Computed values

GeBi2Te4 [No. 166], biaxial ε∥ = +1%, (10-10) plane / vdW-DF-C09 / direction-averaged hole mass mh (harmonic mean): 0.069 mₑ / elastic strain energy: 1.407 meV/atom / mean in-plane stress (negative in compression): 0.684 GPa
Au8In2SnPbSb4 [No. 65] / SG4 / ΔEf: -0.06 eV per atom